compound; case; theory; remark; ⁶⁹Ga quadrupolar coupling constant C_Q [MHz]; Voronoi spin population of the atom [electrons]
α-gallium(III) nitride; N_Ga defect, charge -2, spin 1, about C1 symmetry, nucleus: Ga with 4 N at 1.93 to 1.96 Å, 5.55 Å from the atom with the most spin; r2SCAN on HSE06 geometries; "the state is in doubt; the ground state is unsure"; -4.62; 0.003